Crystal; Symmetry; System; Functional; Remark; Specific surface energy [J m⁻²]
MoNi4; I4/m; (100) surface, 11.3 Å film; PBEsol; -; 3.18
As2 Mg2 Sr1(11-20) slab; P-3m1; 17.6 Å thick layer; r2SCAN; -; 0.87
Ba2Se3; I41md; (110) surface, 12.8 Å film; rev-vdW-DF2; doubtful: it includes the strain energy of another functional's geometry; 0.48
As1 P1 Sr2 Zn1(1 0 0) slab; P21/m; 7.0 Å thick layer; r²SCAN+rVV10; -; 0.49
Mo1 N4 Ta1 W2(11-20) slab; P-6m2; 4.3 Å thick layer; r²SCAN+SOC; doubtful: it includes the strain energy of another functional's geometry; 2.70
TaVWSi6; Fmm2; (100) surface, 9.1 Å film; PET-OMAD-S (machine-learned potential); -; 2.18
Hg3 S1 Te2(1 0 0) slab; I-4m2; 6.7 Å thick layer; r2SCAN; -; 0.18
Co1 Cu2 Ni3(1 1 0) slab; P4mm; 5.2 Å thick layer; PBEsol; -; 2.48
Sc4Au3Ge; R-3m; (10-10) surface, 4.1 Å film; r²SCAN+SOC; doubtful: it includes the strain energy of another functional's geometry; 1.29
B3 Ir1(11-20) slab; P-6m2; 7.3 Å thick layer; HSE06; doubtful: it includes the strain energy of another functional's geometry; 2.04
As2 Cd2 Ra1(11-20) slab; P-3m1; 9.1 Å thick layer; r²SCAN+rVV10; doubtful: it includes the strain energy of another functional's geometry; 0.67
Ba1 Ga2 La1 Pd2(11-20) slab; P-3m1; 9.0 Å thick layer; MACE-MPA-0 (machine-learned potential); -; 0.71
Ga1 Ge1 Pt2 Sr1(1 0 0) slab; P4/nmm; 6.5 Å thick layer; TM; doubtful: it includes the strain energy of another functional's geometry; 1.11
Al5 Rh4 Ru1(1 0 1) slab; P4/mmm; 11.7 Å thick layer; PBEsol; -; 2.97
Ir1 P2(0 1 0) slab; P21/c; 5.8 Å thick layer; HISS; doubtful: it includes the strain energy of another functional's geometry; 1.94
Au6 Mn2 Pd3(1 0 0) slab; C2/m; 8.6 Å thick layer; WC; doubtful: it includes the strain energy of another functional's geometry; 1.75